SCAN run on HfZr7Si4 (Amm2) finished: calculated bandgap = 0.0 eV
DFT-PBEsol run on F6 Rb1 Rh1 (R-3m) finished: total magnetic moment per atom = 0.2 μB/atom